Computed values

Crystal  Symmetry  System  Theory  Remark  Result
Al(CH3)BrCl adsorbed on Al/Sc-terminated Al3Sc(111)  -  -  rev-vdW-DF2  some starts fell apart, so it may be short-lived  shortest bond from adsorbate Al to surface Al 2.64 Å; shortest bond from adsorbate Al to surface Sc 3.13 Å; shortest bond from adsorbate Br to surface Sc 2.88 Å; shortest bond from adsorbate Br to surface Al 2.96 Å; shortest bond from adsorbate Cl to surface Sc 2.63 Å; Al-Br bond length within the adsorbate 2.62 Å
SiCl2 on fluorinated alpha-Al2O3(0001) with 15.3 bridge-bonded F per nm²  -  molecularly adsorbed at 0.73 per nm²  rev-vdW-DF2//r2SCAN+rVV10  not checked against measurements  adsorption energy (negative if bound) -0.25 eV
near-surface outward diffusion of atomic N in the Si-terminated TaSi2(10-12) slab  -  nitrogen at 1.0 atoms per nm², moving from its lowest energy minimum at depths of 2.15 to 4.3 Å to its lowest at depths up to 2.15 Å  rev-vdW-DF2 + harmonic transition-state theory  not checked against measurements; rough, as the saddle is mainly a motion of other atoms; the saddle leads to a state with a displaced host atom  log10 of the rate constant in s⁻¹ (200 °C) 8.9; log10 of the rate constant in s⁻¹ (300 °C) 9.7; log10 of the rate constant in s⁻¹ (400 °C) 10.2
magnesium aluminate (MgAl2O4)  Fd-3m  cleavage along the (311) plane, spinel structure, a cut that shares one atomic plane's atoms between the two sides, with O outermost on both sides  r2SCAN  this cut was chosen for its relaxed work, and a flat one may break fewer bonds  density of broken bonds 20.3 per nm²